Relaxed structures from a DFT study of atomic I adsorbed on Si-terminated CoSi2(111) precovered with 1.3 iPr-amd per nm²

They can include metastable forms and reference structures, such as a clean host or a free molecule. Learned potentials proposed many of the starting structures, and made any amorphous part.

A slab (C16Co48H34IN4Si96), relaxed in rev-vdW-DF2 with the first 72 atoms held:
199
Lattice="13.1029 0 0 -6.5515 11.3475 0 0 0 27.5" pbc="T T F"
Si 4.368 0 6
Si 10.919 0 6
Si 1.092 1.891 6
Si 7.643 1.891 6
Si -2.184 3.783 6
Si 4.368 3.783 6
Si 1.092 5.674 6
Si 7.643 5.674 6
Si -2.184 7.565 6
Si 4.368 7.565 6
Si -5.46 9.456 6
Si 1.092 9.456 6
Co 2.184 0 6.772
Co 8.735 0 6.772
Co -1.092 1.891 6.772
Co 5.46 1.891 6.772
Co 2.184 3.783 6.772
Co 8.735 3.783 6.772
Co -1.092 5.674 6.772
Co 5.459 5.674 6.772
Co -4.368 7.565 6.772
Co 2.184 7.565 6.772
Co -1.092 9.456 6.772
Co 5.459 9.456 6.772
Si 0 0 7.544
Si 6.551 0 7.544
Si 3.276 1.891 7.544
Si 9.827 1.891 7.544
Si 0 3.783 7.544
Si 6.551 3.783 7.544
Si -3.276 5.674 7.544
Si 3.276 5.674 7.544
Si 0 7.565 7.544
Si 6.551 7.565 7.544
Si -3.276 9.456 7.544
Si 3.276 9.456 7.544
Si 2.184 0 9.088
Si 8.735 0 9.088
Si -1.092 1.891 9.088
Si 5.46 1.891 9.088
Si 2.184 3.783 9.088
Si 8.735 3.783 9.088
Si -1.092 5.674 9.088
Si 5.459 5.674 9.088
Si -4.368 7.565 9.088
Si 2.184 7.565 9.088
Si -1.092 9.456 9.088
Si 5.459 9.456 9.088
Co 0 0 9.861
Co 6.551 0 9.861
Co 3.276 1.891 9.861
Co 9.827 1.891 9.861
Co 0 3.783 9.861
Co 6.551 3.783 9.861
Co -3.276 5.674 9.861
Co 3.276 5.674 9.861
Co 0 7.565 9.861
Co 6.551 7.565 9.861
Co -3.276 9.456 9.861
Co 3.276 9.456 9.861
Si 4.368 0 10.633
Si 10.919 0 10.633
Si 1.092 1.891 10.633
Si 7.643 1.891 10.633
Si -2.184 3.783 10.633
Si 4.368 3.783 10.633
Si 1.092 5.674 10.633
Si 7.643 5.674 10.633
Si -2.184 7.565 10.633
Si 4.368 7.565 10.633
Si -5.46 9.456 10.633
Si 1.092 9.456 10.633
Si 0.005 0 12.191
Si 6.558 0.012 12.179
Si 3.272 1.899 12.181
Si 9.829 1.895 12.177
Si 0.012 3.782 12.18
Si 6.55 3.787 12.191
Si -3.282 5.683 12.18
Si 3.27 5.665 12.176
Si 0 7.564 12.19
Si 6.561 7.566 12.181
Si -3.28 9.447 12.176
Si 3.283 9.467 12.179
Co 4.362 0.001 12.907
Co -2.178 3.793 12.904
Co 4.371 7.56 12.907
Co 1.106 9.479 12.947
Co 10.912 0.012 12.956
Co 1.102 1.898 12.951
Co 7.658 1.891 12.957
Co 4.353 3.782 12.954
Co 1.097 5.657 12.967
Co 7.645 5.686 12.951
Co -2.2 7.561 12.967
Co -5.452 9.443 12.955
Si -1.084 1.905 13.707
Si 5.465 1.892 13.689
Si 8.743 3.796 13.708
Si -1.089 5.678 13.716
Si 5.452 5.672 13.708
Si 2.186 7.564 13.662
Si -1.093 9.458 13.661
Si 5.458 9.461 13.689
Si -4.365 11.34 13.709
Si 8.742 0.012 13.771
Si 2.186 3.774 13.785
Si 8.728 7.562 13.786
Si -2.174 3.8 15.167
Si 4.36 7.566 15.187
Si -2.178 11.341 15.188
Si 10.916 0.051 15.266
Si 1.099 1.882 15.255
Si 7.691 1.914 15.267
Si 4.349 3.778 15.267
Si 1.106 5.635 15.282
Si 7.633 5.675 15.255
Si -2.224 7.557 15.282
Si 7.649 9.438 15.267
Si 1.111 9.487 15.253
Co 2.19 7.571 15.939
Co -1.088 9.464 15.937
Co -1.065 1.934 16.019
Co 5.498 1.896 15.986
Co 8.761 3.828 16.021
Co -1.089 5.677 16.04
Co 5.427 5.675 16.023
Co 5.445 9.491 15.986
Co -4.349 11.318 16.024
Co 8.748 0.021 16.155
Co 2.198 3.731 16.179
Co 8.685 7.55 16.182
Si 3.364 1.8 16.605
Si 0.005 7.574 16.6
Si 6.429 7.595 16.604
Si 3.304 9.395 16.61
Si -0.066 11.34 16.608
Si 0.008 0.005 16.661
Si 9.896 2.009 16.691
Si 6.553 3.791 16.66
Si 3.269 5.68 16.722
Si -3.263 9.451 16.722
Si -0.071 3.82 16.753
Si -3.206 5.633 16.757
N 1.297 3.815 18.075
N -3.901 6.816 18.082
H 1.367 1.754 18.219
H 7.388 5.835 18.209
N 2.613 5.72 18.499
N -2.904 8.907 18.501
H 4.046 7.158 18.732
H -2.382 10.869 18.725
I 9.01 0.468 18.826
C 1.584 4.979 18.831
C -3.049 7.651 18.845
C 1.325 2.571 18.958
C 8.109 6.209 18.955
H 1.732 8.249 19.103
H -0.278 9.389 19.093
H 3.494 2.749 19.181
H 7.164 8.17 19.175
H -0.845 2.513 19.26
H 9.155 4.307 19.256
C 3.267 6.729 19.389
C -2.356 9.982 19.385
C 0.082 2.297 19.812
C 2.603 2.529 19.79
C 8.492 4.992 19.806
C 7.417 7.287 19.784
H -0.275 4.8 19.857
H -2.237 5.97 19.867
C 2.42 7.902 19.886
C -0.911 9.841 19.869
H 0.064 1.218 20.039
H 7.568 4.427 20.016
C 0.681 5.315 19.979
H 0.496 6.393 19.994
C -2.346 7.047 20.024
H 4.653 5.226 20.146
H -1.354 7.488 20.138
H 3.097 8.739 20.114
H -0.513 10.85 20.06
H 2.721 1.521 20.209
H 6.482 6.878 20.189
H -4.345 10.429 20.156
C 3.969 5.995 20.533
C -3.333 10.226 20.536
H 2.571 3.236 20.633
H 8.03 7.615 20.637
H 0.082 2.835 20.771
H 8.944 5.255 20.773
H 1.858 7.671 20.803
H -0.821 9.271 20.806
H 1.111 5.03 20.954
H -2.898 7.204 20.965
H 4.545 6.72 21.127
H -2.992 11.092 21.121
H 3.248 5.516 21.211
H -3.379 9.366 21.219

A slab (C16Co48H34IN4Si96), relaxed in rev-vdW-DF2 with the first 72 atoms held:
199
Lattice="13.1029 0 0 -6.5515 11.3475 0 0 0 27.5" pbc="T T F"
Si 4.368 0 6
Si 10.919 0 6
Si 1.092 1.891 6
Si 7.643 1.891 6
Si -2.184 3.783 6
Si 4.368 3.783 6
Si 1.092 5.674 6
Si 7.643 5.674 6
Si -2.184 7.565 6
Si 4.368 7.565 6
Si -5.46 9.456 6
Si 1.092 9.456 6
Co 2.184 0 6.772
Co 8.735 0 6.772
Co -1.092 1.891 6.772
Co 5.46 1.891 6.772
Co 2.184 3.783 6.772
Co 8.735 3.783 6.772
Co -1.092 5.674 6.772
Co 5.459 5.674 6.772
Co -4.368 7.565 6.772
Co 2.184 7.565 6.772
Co -1.092 9.456 6.772
Co 5.459 9.456 6.772
Si 0 0 7.544
Si 6.551 0 7.544
Si 3.276 1.891 7.544
Si 9.827 1.891 7.544
Si 0 3.783 7.544
Si 6.551 3.783 7.544
Si -3.276 5.674 7.544
Si 3.276 5.674 7.544
Si 0 7.565 7.544
Si 6.551 7.565 7.544
Si -3.276 9.456 7.544
Si 3.276 9.456 7.544
Si 2.184 0 9.088
Si 8.735 0 9.088
Si -1.092 1.891 9.088
Si 5.46 1.891 9.088
Si 2.184 3.783 9.088
Si 8.735 3.783 9.088
Si -1.092 5.674 9.088
Si 5.459 5.674 9.088
Si -4.368 7.565 9.088
Si 2.184 7.565 9.088
Si -1.092 9.456 9.088
Si 5.459 9.456 9.088
Co 0 0 9.861
Co 6.551 0 9.861
Co 3.276 1.891 9.861
Co 9.827 1.891 9.861
Co 0 3.783 9.861
Co 6.551 3.783 9.861
Co -3.276 5.674 9.861
Co 3.276 5.674 9.861
Co 0 7.565 9.861
Co 6.551 7.565 9.861
Co -3.276 9.456 9.861
Co 3.276 9.456 9.861
Si 4.368 0 10.633
Si 10.919 0 10.633
Si 1.092 1.891 10.633
Si 7.643 1.891 10.633
Si -2.184 3.783 10.633
Si 4.368 3.783 10.633
Si 1.092 5.674 10.633
Si 7.643 5.674 10.633
Si -2.184 7.565 10.633
Si 4.368 7.565 10.633
Si -5.46 9.456 10.633
Si 1.092 9.456 10.633
Si 3.247 1.893 12.182
Si 9.83 1.89 12.172
Si 0.021 3.807 12.18
Si 6.555 3.793 12.176
Si 3.273 5.679 12.166
Si 9.838 5.652 12.181
Si -0.011 7.572 12.176
Si 6.519 7.564 12.186
Si -3.282 9.455 12.176
Si 3.284 9.483 12.181
Si -6.547 11.34 12.177
Si 0.011 11.324 12.181
Co 4.369 0.003 12.912
Co 7.64 1.886 12.909
Co 4.363 3.786 12.924
Co 7.651 5.69 12.941
Co -2.205 7.564 12.938
Co 10.936 0.033 12.971
Co 1.056 1.896 12.972
Co -2.155 3.751 12.954
Co 1.11 5.715 12.962
Co 4.32 7.575 12.968
Co 1.11 9.429 12.969
Co 7.641 9.44 12.951
Si 8.736 0.003 13.695
Si 5.456 1.892 13.684
Si 2.187 3.793 13.676
Si 8.736 3.778 13.672
Si -1.09 5.679 13.676
Si 5.451 5.677 13.672
Si 8.726 7.562 13.748
Si -1.098 9.457 13.691
Si 5.456 9.46 13.685
Si -4.37 11.345 13.676
Si -1.08 1.886 13.816
Si 2.18 7.573 13.822
Si 4.376 0.008 15.206
Si 7.613 1.88 15.196
Si 10.954 3.719 15.248
Si 4.379 3.762 15.235
Si 7.653 5.665 15.243
Si -2.222 7.561 15.227
Si 10.96 0.055 15.285
Si 1.054 1.872 15.3
Si 1.147 5.719 15.272
Si 4.308 7.54 15.287
Si 1.097 9.436 15.276
Si 7.657 9.43 15.271
Co 5.465 5.655 15.949
Co 5.461 1.877 15.999
Co 2.197 3.771 15.952
Co 8.749 3.763 15.96
Co -1.083 5.657 15.961
Co -1.09 9.448 15.994
Co 5.459 9.45 15.965
Co -4.374 11.34 15.956
Co 2.177 11.335 15.992
Co 8.734 7.552 16.12
Co 11.999 1.905 16.387
Co 2.172 7.565 16.404
Si 3.28 1.871 16.64
Si 9.706 1.871 16.626
Si 6.57 3.764 16.64
Si 0.082 3.863 16.599
Si 9.871 5.593 16.595
Si -0.113 7.543 16.606
Si 6.476 7.552 16.6
Si -3.238 9.527 16.63
Si 3.341 9.535 16.605
Si 6.54 0.009 16.678
Si 3.309 5.608 16.758
Si 6.573 11.299 16.766
H -2.163 3.778 18.2
H 1.107 9.387 18.223
N -1.113 2.036 18.434
H 4.385 3.927 18.373
N 2.182 7.657 18.446
H -5.477 9.641 18.439
N 0.031 0.035 18.58
N 3.338 5.663 18.568
I 9.093 6.941 18.794
C -1.811 3.199 19.068
C 1.463 8.803 19.086
C -0.522 1.111 19.183
C 4.02 4.521 19.231
C 2.782 6.729 19.185
H 9.462 2.023 19.32
H 2.216 3.322 19.328
H 0.024 4.367 19.302
H -0.372 7.628 19.284
H 5.462 9.029 19.337
H 3.267 10.014 19.332
C -5.857 10.253 19.278
H 2.546 0.017 19.504
H 5.881 5.622 19.455
C 10.012 2.828 19.835
C -0.914 4.173 19.846
C 0.187 8.399 19.839
H 9.352 3.709 19.862
H -1.445 5.135 19.93
H -0.471 9.279 19.915
C 2.338 9.786 19.878
C 3.064 3.583 19.978
C 5.277 4.897 20.021
C 6.263 9.343 20.023
H 1.784 10.733 19.978
C -4.611 10.648 20.08
H 3.601 2.653 20.225
H 5.891 3.992 20.158
H -3.998 9.749 20.245
H 6.795 8.44 20.361
C -0.386 1.256 20.678
C 2.929 6.854 20.681
H 0.552 1.786 20.906
H 10.187 2.511 20.873
H -0.665 3.834 20.86
H 2.673 4.002 20.918
H 3.875 7.372 20.908
H 0.365 8.022 20.856
H 2.602 9.439 20.886
H 5.804 9.811 20.906
H 5.064 5.308 21.016
H 11.894 1.823 21.109
H 2.116 7.423 21.128
H -4.838 11.08 21.063
H 12.755 0.285 21.172
H 2.962 5.874 21.159

A slab (C16Co48H34IN4Si96), relaxed in rev-vdW-DF2 with the first 72 atoms held:
199
Lattice="13.1029 0 0 -6.5515 11.3475 0 0 0 27.5" pbc="T T F"
Si 4.368 0 6
Si 10.919 0 6
Si 1.092 1.891 6
Si 7.643 1.891 6
Si -2.184 3.783 6
Si 4.368 3.783 6
Si 1.092 5.674 6
Si 7.643 5.674 6
Si -2.184 7.565 6
Si 4.368 7.565 6
Si -5.46 9.456 6
Si 1.092 9.456 6
Co 2.184 0 6.772
Co 8.735 0 6.772
Co -1.092 1.891 6.772
Co 5.46 1.891 6.772
Co 2.184 3.783 6.772
Co 8.735 3.783 6.772
Co -1.092 5.674 6.772
Co 5.459 5.674 6.772
Co -4.368 7.565 6.772
Co 2.184 7.565 6.772
Co -1.092 9.456 6.772
Co 5.459 9.456 6.772
Si 0 0 7.544
Si 6.551 0 7.544
Si 3.276 1.891 7.544
Si 9.827 1.891 7.544
Si 0 3.783 7.544
Si 6.551 3.783 7.544
Si -3.276 5.674 7.544
Si 3.276 5.674 7.544
Si 0 7.565 7.544
Si 6.551 7.565 7.544
Si -3.276 9.456 7.544
Si 3.276 9.456 7.544
Si 2.184 0 9.088
Si 8.735 0 9.088
Si -1.092 1.891 9.088
Si 5.46 1.891 9.088
Si 2.184 3.783 9.088
Si 8.735 3.783 9.088
Si -1.092 5.674 9.088
Si 5.459 5.674 9.088
Si -4.368 7.565 9.088
Si 2.184 7.565 9.088
Si -1.092 9.456 9.088
Si 5.459 9.456 9.088
Co 0 0 9.861
Co 6.551 0 9.861
Co 3.276 1.891 9.861
Co 9.827 1.891 9.861
Co 0 3.783 9.861
Co 6.551 3.783 9.861
Co -3.276 5.674 9.861
Co 3.276 5.674 9.861
Co 0 7.565 9.861
Co 6.551 7.565 9.861
Co -3.276 9.456 9.861
Co 3.276 9.456 9.861
Si 4.368 0 10.633
Si 10.919 0 10.633
Si 1.092 1.891 10.633
Si 7.643 1.891 10.633
Si -2.184 3.783 10.633
Si 4.368 3.783 10.633
Si 1.092 5.674 10.633
Si 7.643 5.674 10.633
Si -2.184 7.565 10.633
Si 4.368 7.565 10.633
Si -5.46 9.456 10.633
Si 1.092 9.456 10.633
Si 0.024 0.003 12.19
Si 3.254 1.902 12.185
Si 9.827 1.886 12.174
Si 0.007 3.778 12.182
Si 6.532 3.805 12.184
Si 3.273 5.679 12.179
Si 9.83 5.665 12.184
Si -0.005 7.555 12.186
Si 6.563 7.569 12.178
Si -3.274 9.446 12.178
Si 3.28 9.467 12.181
Si -0.008 11.342 12.178
Co 4.349 0.002 12.92
Co 10.934 0.011 12.945
Co 7.635 1.896 12.905
Co 10.928 3.76 12.934
Co 1.1 5.665 12.947
Co 7.652 5.692 12.949
Co -2.194 7.559 12.948
Co 4.377 7.569 12.921
Co 1.088 9.451 12.924
Co 1.088 1.908 12.992
Co 4.341 3.798 12.969
Co -5.434 9.447 12.966
Si 2.188 0.009 13.738
Si 8.733 -0.001 13.685
Si 5.444 1.9 13.658
Si 8.728 3.781 13.676
Si -1.093 5.663 13.69
Si 5.466 5.69 13.717
Si 2.191 7.568 13.7
Si -1.099 9.457 13.701
Si 5.476 9.462 13.68
Si -1.087 1.881 13.753
Si 2.176 3.79 13.796
Si -4.36 7.557 13.78
Si 4.384 0.016 15.213
Si 7.593 1.872 15.19
Si 10.892 3.734 15.216
Si 1.107 5.697 15.244
Si -2.184 7.579 15.247
Si 4.378 7.597 15.212
Si 1.08 9.451 15.228
Si 4.348 11.341 15.248
Si 1.103 1.902 15.311
Si 4.334 3.806 15.283
Si 7.637 5.694 15.263
Si -5.419 9.421 15.274
Co 5.444 1.895 15.934
Co 8.705 3.755 15.975
Co -1.106 5.668 15.985
Co 5.457 5.702 16.032
Co 2.195 7.555 16.017
Co -1.114 9.456 16.019
Co 5.462 9.457 15.961
Co 2.162 11.339 15.989
Co 2.211 0.009 16.065
Co 11.994 1.866 16.114
Co 2.145 3.806 16.201
Co -4.335 7.534 16.178
Si 6.54 0.004 16.646
Si 9.705 1.878 16.646
Si -0.071 3.819 16.562
Si 6.542 3.785 16.628
Si 9.843 5.562 16.573
Si 0.005 7.575 16.644
Si 3.267 9.456 16.647
Si -6.506 11.287 16.609
Si 3.346 5.752 16.731
Si -3.244 9.535 16.75
Si 3.287 1.902 16.757
Si 6.551 7.563 16.753
N 2.71 4.586 18.069
N -3.929 8.354 18.058
H -2.176 7.263 18.205
H 0.871 5.518 18.278
N 3.736 2.51 18.508
N 6.877 8.173 18.529
H 4.293 0.569 18.801
I 11.402 1.859 18.796
C 3.632 3.785 18.797
C 8.028 8.734 18.811
H 4.961 7.57 18.871
C -2.882 7.681 18.942
H 6.433 2.01 18.963
C 1.648 5.191 18.988
H 4.986 10.136 19.005
H 8.963 5.899 19.127
H 2.616 7.15 19.158
H -1.714 9.497 19.284
C 4.353 1.489 19.412
H 0.858 3.195 19.357
C 5.71 8.13 19.463
H 5.54 4.2 19.642
H 4.383 5.532 19.744
C -3.482 6.531 19.745
H -3.959 10.298 19.725
H -5.709 10.563 19.699
C 5.823 1.66 19.807
C 4.486 4.451 19.829
C 2.056 6.437 19.782
C -2.057 8.61 19.838
C -4.925 9.806 19.846
C 1.058 4.128 19.903
C 5.06 9.455 19.861
H 6.21 0.672 20.102
H -2.67 5.891 20.124
H 1.131 6.952 20.09
H -1.154 8.058 20.147
H 4.036 9.244 20.205
H 0.101 4.484 20.313
H 2.406 1.184 20.355
H 6.532 6.338 20.41
C 3.459 1.31 20.642
H 9.045 6.896 20.61
H 5.957 2.337 20.663
H 2.62 6.204 20.697
C 6.08 7.298 20.694
H 5.587 9.962 20.681
H 1.725 3.903 20.751
H -2.585 8.915 20.753
H 4.236 4.148 20.859
H -5.004 9.427 20.879
H 3.785 0.42 21.203
H 3.532 2.171 21.322
H 5.173 7.102 21.287
H 6.783 7.835 21.346

A slab (C16Co48H34IN4Si96), relaxed in rev-vdW-DF2 with the first 72 atoms held:
199
Lattice="13.1029 0 0 -6.5515 11.3475 0 0 0 27.5" pbc="T T F"
Si 4.368 0 6
Si 10.919 0 6
Si 1.092 1.891 6
Si 7.643 1.891 6
Si -2.184 3.783 6
Si 4.368 3.783 6
Si 1.092 5.674 6
Si 7.643 5.674 6
Si -2.184 7.565 6
Si 4.368 7.565 6
Si -5.46 9.456 6
Si 1.092 9.456 6
Co 2.184 0 6.772
Co 8.735 0 6.772
Co -1.092 1.891 6.772
Co 5.46 1.891 6.772
Co 2.184 3.783 6.772
Co 8.735 3.783 6.772
Co -1.092 5.674 6.772
Co 5.459 5.674 6.772
Co -4.368 7.565 6.772
Co 2.184 7.565 6.772
Co -1.092 9.456 6.772
Co 5.459 9.456 6.772
Si 0 0 7.544
Si 6.551 0 7.544
Si 3.276 1.891 7.544
Si 9.827 1.891 7.544
Si 0 3.783 7.544
Si 6.551 3.783 7.544
Si -3.276 5.674 7.544
Si 3.276 5.674 7.544
Si 0 7.565 7.544
Si 6.551 7.565 7.544
Si -3.276 9.456 7.544
Si 3.276 9.456 7.544
Si 2.184 0 9.088
Si 8.735 0 9.088
Si -1.092 1.891 9.088
Si 5.46 1.891 9.088
Si 2.184 3.783 9.088
Si 8.735 3.783 9.088
Si -1.092 5.674 9.088
Si 5.459 5.674 9.088
Si -4.368 7.565 9.088
Si 2.184 7.565 9.088
Si -1.092 9.456 9.088
Si 5.459 9.456 9.088
Co 0 0 9.861
Co 6.551 0 9.861
Co 3.276 1.891 9.861
Co 9.827 1.891 9.861
Co 0 3.783 9.861
Co 6.551 3.783 9.861
Co -3.276 5.674 9.861
Co 3.276 5.674 9.861
Co 0 7.565 9.861
Co 6.551 7.565 9.861
Co -3.276 9.456 9.861
Co 3.276 9.456 9.861
Si 4.368 0 10.633
Si 10.919 0 10.633
Si 1.092 1.891 10.633
Si 7.643 1.891 10.633
Si -2.184 3.783 10.633
Si 4.368 3.783 10.633
Si 1.092 5.674 10.633
Si 7.643 5.674 10.633
Si -2.184 7.565 10.633
Si 4.368 7.565 10.633
Si -5.46 9.456 10.633
Si 1.092 9.456 10.633
Si 6.55 0.011 12.178
Si 13.096 0 12.18
Si 3.291 1.891 12.176
Si 9.83 1.897 12.191
Si 0.001 3.79 12.181
Si 6.55 3.774 12.18
Si -3.262 5.672 12.176
Si 3.278 5.671 12.192
Si -0.002 7.553 12.179
Si 6.543 7.565 12.18
Si -3.268 9.456 12.191
Si 3.275 9.458 12.178
Co 1.1 1.897 12.907
Co 7.651 5.666 12.908
Co 1.083 9.457 12.903
Co 7.624 9.456 12.947
Co 4.386 0.013 12.966
Co 7.639 1.898 12.951
Co -2.17 3.796 12.956
Co 4.38 3.771 12.955
Co 1.087 5.668 12.951
Co -2.167 7.55 12.969
Co 4.365 7.579 12.955
Co 4.367 11.338 12.955
Si 2.191 0.002 13.663
Si 8.726 0.001 13.706
Si -1.089 1.889 13.689
Si 2.193 3.777 13.71
Si 8.747 3.788 13.712
Si 5.46 5.679 13.687
Si -4.363 7.561 13.661
Si 2.172 7.566 13.706
Si -1.093 9.457 13.715
Si 5.47 1.897 13.784
Si -1.08 5.668 13.788
Si 5.45 9.456 13.766
Si 1.096 1.88 15.188
Si 7.645 5.678 15.188
Si 1.071 9.452 15.167
Si 4.395 0.026 15.28
Si 7.648 1.897 15.255
Si -2.17 3.792 15.268
Si 4.382 3.766 15.268
Si 1.097 5.661 15.257
Si -2.158 7.529 15.283
Si 4.324 7.592 15.265
Si 7.607 9.455 15.254
Si 4.326 11.315 15.267
Co 8.725 7.56 15.937
Co -4.375 11.345 15.942
Co 11.988 1.857 15.987
Co 2.2 3.749 16.023
Co 8.751 3.809 16.026
Co 5.435 5.702 15.986
Co 2.131 7.56 16.02
Co -1.098 9.451 16.04
Co 2.133 11.344 16.017
Co 5.434 9.453 16.148
Co 5.496 1.923 16.176
Co -1.055 5.632 16.184
Si 0.042 0.051 16.611
Si 0.038 3.658 16.604
Si 6.587 3.902 16.608
Si 6.592 7.511 16.605
Si -3.287 9.452 16.601
Si 3.276 1.88 16.723
Si 9.819 1.89 16.661
Si -3.276 5.684 16.72
Si 3.269 5.668 16.659
Si 3.14 9.454 16.688
Si 0.006 11.264 16.749
Si 0.002 7.643 16.761
N 5.873 1.097 18.073
N -0.679 6.443 18.084
H 7.621 2.192 18.22
H 1.081 5.368 18.208
N 3.567 1.285 18.499
N -2.988 6.263 18.501
H 1.604 1.804 18.734
H 8.155 5.733 18.721
C 4.722 0.762 18.828
C -1.827 6.762 18.849
I 4.919 9.451 18.823
C 6.935 1.744 18.958
C 0.397 5.803 18.956
H -4.715 8.296 19.095
H -4.735 10.602 19.103
H 5.694 3.531 19.184
H -0.823 4 19.174
H 1.517 7.662 19.258
H 1.521 11.242 19.256
C 2.367 1.344 19.389
C 8.909 6.198 19.383
C 7.794 0.803 19.811
C 6.33 2.868 19.792
C -0.186 4.661 19.784
C 1.258 6.744 19.807
C 1.778 0.023 19.887
C 8.307 7.52 19.868
H -0.783 8.305 19.875
H -0.739 10.592 19.854
H 8.737 1.328 20.039
H 2.211 6.228 20.013
C -1.654 7.663 20.034
H -2.503 10.441 19.966
C -1.671 11.151 19.97
H 0.716 0.19 20.122
H 2.975 3.296 20.148
H 7.234 7.36 20.053
H 7.142 3.473 20.216
H 0.638 4.058 20.186
H 9.515 4.25 20.151
H -2.537 8.293 20.162
C 2.652 2.318 20.534
C 9.185 5.228 20.532
H 5.731 2.483 20.632
H -0.777 5.025 20.639
H 7.328 0.532 20.769
H 0.806 7.001 20.775
H -4.351 7.879 20.808
H -4.287 10.998 20.801
H 4.893 0.309 20.949
H -1.501 7.1 20.969
H 1.737 2.454 21.129
H 8.263 5.09 21.117
H 3.428 1.933 21.211
H -3.151 5.617 21.217
